DFT results

In<sub>2</sub>S<sub>3</sub> (indium sulphide) (space group Fddd) / GGA-PBEsol / lowest zone-center optical phonon frequency (negative if imaginary) 42.94 cm^-1
ZnAg<sub>2</sub>GeTe<sub>4</sub> (space group I-4), +1.2% shear, axes [100] and [001] / PBE0 / computed E<sub>g</sub> 1.45 eV
AlGa<sub>2</sub>B<sub>2</sub>P<sub>5</sub> (space group R3m) / r2SCAN+rVV10+SOC / computed E<sub>g</sub> 0.85 eV
Ga<sub>2</sub>In<sub>2</sub>As<sub>3</sub>Sb (space group P3m1), uniaxial strain ε = +0.8% along [1-100] / PET-OMAD-S (machine-learned potential) (remark: without LO-TO splitting) / highest Γ-point phonon frequency 240 cm^-1
beta1-AlCu<sub>3</sub>, biaxially strained by +2% in the (111) plane / r²SCAN (remark: without LO-TO splitting) / highest Γ-point phonon frequency 305 cm^-1
Co<sub>2</sub>IrNb (space group P4/mmm), biaxially strained by -1.6% in the (110) plane / DFT-LDA / volume 12.3 Å³/atom
antiperovskite SnCa<sub>3</sub>O (space group Pm-3m), biaxially strained by +0.75% in the (111) plane / vdW-DF2 / lowest zone-center optical phonon frequency (negative if imaginary) 99.22 cm^-1
V (vanadium) (space group Pm-3n) / LDA (VWN) / electronic density of states near the Fermi level (within about 0.2 eV) 1.437 states/eV per atom